Simulation summary

At the r2SCAN ΔSCF on r2SCAN+rVV10 geometries level, a surface Mo atom (bonded to H and 10 Mo; level with the adsorbate-free surface's top heavy atom; one of 4 alike) beside reacted SiH3(NEt2) (split into C4H11NSi (on Mo) and 2 × H (on Mo)) on adsorbate-free Mo (110) facet (at a coverage of 0.89/nm²) (remark: its lab check passed, but had no case like this; other products may be lower) shows a Mo 3d5/2 binding energy (referenced to the Fermi level, calibrated to one measured line) of 227.70 eV, a molybdenum 3d5/2 core-electron binding energy shift (ΔCEBE) from the same level in the substrate of -0.19 eV, an initial-state component of the Mo 3d5/2 binding energy shift with respect to the substrate line of -0.04 eV and a final-state component of the Mo 3d5/2 CLS (referenced to the substrate line) of -0.15 eV.